First-principles data

compound, space group, theory, energy separation ΔE to the next valence band [eV]
Cs2NaIF6, P-1, r²SCAN, 0.00
C12H7FeNO3S3, P21, r²SCAN+rVV10, 0.07